DFT results

r²SCAN+rVV10 predicts that a slab model of the orthorhombic Pca21 ZrO2 (111) surface (free-standing, 3 cation layers) (polar c axis, F⁻ adsorption on the positive face and F-for-O substitution on the negative face, 1 of each per 46 Å² surface cell) (remark: not checked against measurements; the k-mesh can miss a band edge) has an IP of the P+ surface of 7.32 eV, a VBM depth below the vacuum level of the negative polar face of 7.00 eV, an EA (positive polar face) of 3.09 eV, an electron affinity of the negative polar surface of 2.77 eV and a calculated E_gap (counting any surface states) of 4.2 eV.
one-shot HSE06 on r²SCAN+rVV10 orbitals and geometries gives a slab model of the orthorhombic Pca21 HfO2 (010) surface (free-standing, 7 cation layers) (bare slab, polar direction along c) (remark: this method missed its lab check; the k-mesh can miss a band edge) a bulk-based ionization potential (IP) of the surface with higher E_vac of 8.57 eV and a bulk-referenced ionization potential on the side with the lower vacuum level of 8.35 eV.